Computed values

Within r²SCAN, with independent particles, PrZrIr [P4/nmm, tetragonal] is found to have a film's extinction coefficient k at 193 nm of 2.25, a film's refractive index n at 193 nm of 1.05 and a thickness for an optical density of 3 at 193 nm of 50 nm.
Within r²SCAN, with independent particles, MgPdBi2 [P4/nmm] is found to have a film's extinction coefficient k at 193 nm of 1.99, a film's refractive index n at 193 nm of 0.90 and a thickness for an optical density of 3 at 193 nm of 57 nm.
Within r²SCAN, with independent particles, PtInGe [P4/nmm, tetragonal] is found to have a film's extinction coefficient k at 193 nm of 2.15 and a film's refractive index n at 193 nm of 1.62.
zinc-blende SnGe was studied in r²SCAN, with independent particles, where its film's extinction coefficient k at 193 nm equals 2.26, its film's refractive index n at 193 nm equals 0.71 and its thickness for an optical density of 3 at 193 nm equals 51 nm.
Within r²SCAN, with independent particles, AuPb₄ [Ccce, orthorhombic] is found to have a film's extinction coefficient k at 193 nm of 1.83 and a film's refractive index n at 193 nm of 0.57.
Within r²SCAN+U with the gap of HSE06, with independent particles, CaCuGe₂O₆ [C2/c, monoclinic] is found to have a film's extinction coefficient k at 193 nm of 0.34 and a film's refractive index n at 193 nm of 2.08.
Ga₂VO₄ [Imma, orthorhombic] was studied in r²SCAN+U, with independent particles, where its film's extinction coefficient k at 193 nm equals 0.38 and its film's refractive index n at 193 nm equals 2.28.
Within r²SCAN, with independent particles, hcp V [P6₃/mmc, hexagonal] is found to have a film's extinction coefficient k at 193 nm of 2.13 and a film's refractive index n at 193 nm of 0.67.
SrNiSn₃ [I4mm, tetragonal] was studied in r²SCAN, with independent particles, where its film's extinction coefficient k at 193 nm equals 1.99 and its film's refractive index n at 193 nm equals 0.84.
Zr₃AsTe₃ [R3m, rhombohedral] was studied in r²SCAN+rVV10, with independent particles, where its film's extinction coefficient k at 193 nm equals 1.87, its film's refractive index n at 193 nm equals 1.79 and its thickness for an optical density of 3 at 193 nm equals 57 nm.
Within r²SCAN, with independent particles, PdSb2 [Pa-3] is found to have a film's extinction coefficient k at 193 nm of 1.90 and a film's refractive index n at 193 nm of 1.29.
Within r²SCAN+rVV10, with independent particles, Th₄SiBi₃ [P2/c, monoclinic] is found to have a film's extinction coefficient k at 193 nm of 2.51 and a film's refractive index n at 193 nm of 1.09.
ScAlCO [P6₃mc, hexagonal] was studied in r²SCAN with the gap of HSE06, with independent particles, where its film's extinction coefficient k at 193 nm equals 0.96 and its film's refractive index n at 193 nm equals 2.72.
BaMgGe [P4/nmm, tetragonal] was studied in r²SCAN+rVV10, with independent particles, where its film's extinction coefficient k at 193 nm equals 1.86 and its film's refractive index n at 193 nm equals 0.79.
brannerite-type CuV₂O₆ [C2/m, monoclinic] was studied in r²SCAN with the gap of HSE06, with independent particles, where its film's extinction coefficient k at 193 nm equals 1.52 and its film's refractive index n at 193 nm equals 2.38.
Within r²SCAN, with independent particles, LaRhIn₅ [P4/mmm, tetragonal] is found to have a film's extinction coefficient k at 193 nm of 2.24 and a film's refractive index n at 193 nm of 1.16.